Simulation summary

formula, space group, system, method, remark, result
O vacancy in the interfacial region of orthorhombic Hf0.5Zr0.5O2(100) on amorphous SiO2, -, "0.6 Å into the amorphous SiO2 from interface 1, at a site bonded to 1 Hf + 1 Si", HSE06, one site in one model; a metastable level; this method missed its lab check; includes rebonding, vertical level above valence band of orthorhombic Hf0.5Zr0.5O2 (charge +1 to 0) 5.30 eV; relaxation energy after the vertical transition (charge +1 to 0) 2.53 eV; vertical level above valence band of orthorhombic Hf0.5Zr0.5O2 (charge 0 to +1) 0.36 eV; relaxation energy after the vertical transition (charge 0 to +1) 2.41 eV; mass-weighted displacement ΔQ between the charge states (+1/0) 14.5 amu^½ Å
amorphous In-Ga-Zn-O (In:Ga:Zn = 1:1:2), -, "O atom (bonded to 2 In and 1 Ga; to 2 In, 1 Ga and 1 Zn without the defect; 3.33 Å from the defect) at an O vacancy holding one H (charge -1; as H on metal; the missing O was bonded to 1 In, 1 Ga and 2 Zn; nearest metals Zn at 1.9 Å, Zn at 1.9 Å, In at 2.5 Å, Ga at 2.9 Å and In at 3.4 Å)", r2SCAN, "not checked against measurements; a learned potential made the glass; it may ionize in a larger cell; metals trap two of the electrons, and in HSE06 such forms are almost never as stable as charge +1; includes a lasting rearrangement of the glass; without the cell's charged background, about 0.2 eV higher per unit of positive charge; with the core hole its sign may differ", initial-state O 1s binding-energy shift (relative to its element's mean in the defect-free film) -0.07 eV; initial-state O 1s binding-energy shift (relative to the same atom without the defect) -0.26 eV
"SiMe3(OMe) adsorbed on TiN(111), with a full layer of NH in the places of the next N", -, "coverage 1.08 per nm², intact", RPA@PBEsol//r2SCAN+rVV10, not checked against measurements; an idealized termination, adsorption energy (negative if bound) -0.41 eV
gaseous AgCl(CNMe), -, name: chloro(methyl isocyanide)silver, ωB97M-V//ωB97X-D3(BJ), -, C 2p share of the extra electron's orbital in the relaxed anion 63 %; N 2p share of the extra electron's orbital in the relaxed anion 11 %; Ag 5s share of the extra electron's orbital in the relaxed anion 9 %; share of the extra electron's orbital in the relaxed anion that lies outside the free atoms' occupied shells 5 %; root-mean-square radius of the extra electron's orbital in the relaxed anion 2.0 Å
the reaction CH2CNCH* → CH2CNC* + H* on Al-terminated RuAl(100), -, -, rev-vdW-DF2, not checked against measurements, reaction energy (each species adsorbed separately) 0.89 eV
monoclinic gallium(III) oxide, -, Mn_i, r2SCAN with HSE06 band edges, a lower state may be missing; less sure for a partly filled d or f shell; an unsure finite-size correction; the host's gap may be too narrow, transition level above valence band (+4/+2) 1.88 eV; transition level below conduction band (+4/+2) 2.32 eV
reaction Me-amd* → CH3CNCH3* + CH3N* on Ru/Si-terminated CsCl-type RuSi(110), -, "Me-amd: N,N'-dimethylacetamidinate", r2SCAN+rVV10//rev-vdW-DF2, not checked against measurements, reaction energy (each species adsorbed separately) 0.03 eV
EI fragmentation GeH2(OH)2 + e⁻ → [OH]⁺ + GeH2(OH) + 2e⁻ (gas phase), -, -, B2GP-PLYP-D3(BJ)//ωB97X-D3(BJ), not checked against measurements, thermochemical threshold energy at 0 K 17.40 eV
organosilicate glass (SiCOH) with 25% of the bridging O atoms replaced by CH2 (Si32C16O48H32 supercell), -, "reaction Si-C + H2 → Si-H + H-C of one molecule with one Si-C bond, at one 1.87 Å bond picked as typical, with the attacked Si bonded to 1 O and 3 C, and the leaving C to 2 H and 2 Si at angles of 109°, 110° and 116° to the bond", r2SCAN+rVV10, not checked against measurements; the glass is a bond-switching model, energy of the molecule beside the bond before it reacts (relative to the free gas and the empty glass) -0.09 eV
amorphous In-Ga-Zn-O (In:Ga:Zn = 1:1:4), -, "In atom (bonded to 5 O; 3.76 Å from the defect) at an O vacancy holding one H (charge -1; as H on metal; the missing O was bonded to 1 Ga and 2 Zn; nearest metals Zn at 1.6 Å, Zn at 1.7 Å, Zn at 2.1 Å, Zn at 2.2 Å and Zn at 3.3 Å)", HSE06 on r2SCAN geometries, "such values missed their lab check, which had only other elements; a learned potential made the glass; it may ionize in a larger cell; metals trap two of the electrons, and in HSE06 such forms are almost never as stable as charge +1; includes a lasting rearrangement of the glass; the sign means little, as η is near 1", quadrupole coupling C_Q of ¹¹⁵In -123 MHz
"initially bare Cu(110), after adsorbing 16.7 Cl per nm²", -, "removal of one surface atom as CuCl2(g), 0.72 nm² cell", rev-vdW-DF2//r2SCAN+rVV10, "not checked against measurements; a rebuilt layer, which a real surface needn't reach; an upper bound", "removal energy (at the easiest site found, with any ligands taken from the surface) 2.11 eV"
Al(C2H5)2(CH3)* dissociation to Al(C2H5)2* + CH3* on Al3Ta(110)-Al, -, -, optB88-vdW//rev-vdW-DF2, "the same calculation in rev-vdW-DF2 missed its lab check; no saddle, as the path falls straight to the products; the top lies below the separated reactants or products", energy of the proposed path's top above the adsorbed reactant 0.04 eV; energy of the proposed path's top relative to the gas-phase reactant -1.27 eV
cluster of 3 Rh atoms on the bare monoclinic HfO2(-111) surface, -, unreacted with the surface, r2SCAN+rVV10, this method missed its lab check, energy of the heaped or upright form less the flat-lying form 0.37 eV
4H-silicon carbide, -, "C_Si-Al_Si pair, 4H polytype, charge -1, C1 symmetry, local vibrational mode: the highest of 3, mostly of atoms other than the defect's C, in a phonon gap", PBEsol at r2SCAN's lattice, "its lab check passed, but had no case like this", harmonic wavenumber 712 cm-1
hydroxylated alpha-Al2O3 (0001) carrying 15.3 × 10¹⁴ bridging OH/cm², -, "band of the bend of CH bonded to two C (mixed with the bend of OH bonded to two Al and Hf; the 5th highest in wavenumber of 7 such; one mode per cell) at the reacting site after the step O-H* + Hf(MeCp)2Me(OMe) → O-Hf(MeCp)2(OMe)* + CH4, 1.4 nm² cell", r2SCAN+rVV10, not checked against measurements; the product may have lower forms, "infrared intensity (per cell, field normal to the surface) 3.0 km/mol"
gaseous BaCl, -, name: barium monochloride, ωB97M-V without VV10//ωB97X-D3(BJ), not checked against measurements, mean static electronic polarizability 37.4 Å³
arsenic selenide, No. 12, "C_As, on the 4i site with 3 Se neighbours at a mean 2.47 Å, in the growth that favours it most, with chemical potentials relative to the elements of 0 eV for C and -0.31 eV for As", r2SCAN+rVV10 with HSE06 band edges, not checked against measurements, formation energy with Fermi level at valence band top (charge +1) 2.28 eV; formation energy with Fermi level at valence band top (charge 0) 3.28 eV; formation energy with Fermi level at valence band top (charge -1) 3.76 eV; formation energy with Fermi level in mid gap 2.81 eV
Ru, Fm-3m, Zn on Ru's site at the coherent twin boundary on (111), r2SCAN, not checked against measurements; the reference site may not be converged, "segregation energy (on the site nearest the fault plane, negative if bound) 0.129 eV; segregation energy (on the lowest site near the fault, negative if bound) -0.085 eV"
Ta(CH3O)3(ads) → Ta(CH3O)2(ads) + CH3O(ads) on ε-TaN(10-11) (N termination), -, -, rev-vdW-DF2, this method puts whole depositions too far uphill, reaction energy (each species adsorbed separately) -0.47 eV
gas-phase reaction SiMe(NMe2)3 + NH3 → Si(NH2)(NMe2)3 + CH4, -, -, ωB97M-V//PBE0-D3(BJ), not checked against measurements; the barrier from the reactants' complex may be much higher, "activation enthalpy at 298 K (one step, from separated reactants) 227.0 kJ/mol; Gibbs energy of activation at 298 K and 1 bar (one step, from separated reactants) 276 kJ/mol; Gibbs energy of activation at 500 K and 1 bar (one step, from separated reactants) 309 kJ/mol; Gibbs energy of activation at 700 K and 1 bar (one step, from separated reactants) 340 kJ/mol"
gaseous Rh(hfac)(cod), -, "name: (1,5-cyclooctadiene)(hexafluoroacetylacetonato)rhodium", PBE0-D3(BJ)//ωB97X-D3(BJ), not checked against measurements, vertical ionization energy 7.65 eV; adiabatic ionization energy 7.46 eV; vertical electron affinity 1.06 eV; adiabatic electron affinity 1.50 eV; anion vertical detachment energy 1.84 eV
amorphous InGaZnO4 of low density (4.75 g/cm³), -, "O atom (bonded to 1 In, 1 Ga and 1 Zn; 2.70 Å from the defect) at an O vacancy holding one H (charge +1; as H on metal; the missing O was bonded to 1 In, 1 Ga and 1 Zn; nearest metals In at 2.0 Å, Zn at 2.0 Å, Ga at 3.4 Å, In at 3.6 Å and Zn at 4.1 Å)", r2SCAN, "not checked against measurements; a learned potential made the glass; without the cell's charged background, about 0.2 eV higher per unit of positive charge; with the core hole its sign may differ", initial-state O 1s binding-energy shift (relative to its element's mean in the defect-free film) 0.00 eV; initial-state O 1s binding-energy shift (relative to the same atom without the defect) 0.23 eV
amorphous In-Zn oxide (In:Zn = 1:1), -, "In atom (bonded to 5 O; 3.20 Å from the defect) at an O vacancy holding one H (charge -1; as H on metal; the missing O was bonded to 2 In and 1 Zn; nearest metals In at 1.6 Å, In at 1.8 Å, Zn at 2.3 Å, In at 3.2 Å and In at 3.3 Å)", r2SCAN, "such values missed their lab check, which had only other elements; a learned potential made the glass; the structure isn't a minimum in HSE06; it may ionize in a larger cell; metals trap two of the electrons, and in HSE06 such forms are almost never as stable as charge +1", quadrupole coupling C_Q of ¹¹⁵In 296 MHz; field-gradient asymmetry η 0.74
(101) surface of α-cristobalite SiO2 with a surface NH2 density of 4.9 nm⁻², -, "reaction N-H* + Si2Cl6 → N-Si(SiCl3)Cl2* + HCl (first ligand exchange; SiCl3 = trichlorosilyl), 1.63 nm² cell", r2SCAN+rVV10, "not checked against measurements; the surface is metastable, as it has a lower form", "adsorption energy before reaction (negative if bound) -0.92 eV; reaction energy (from the separated reactants to the separated products) -0.24 eV; reaction energy (from the separated reactants to the separated products, at the best site found) -0.34 eV; reaction energy (from the separated reactants to the adsorbed products, before desorption) -0.78 eV; desorption energy of the gaseous product 0.55 eV"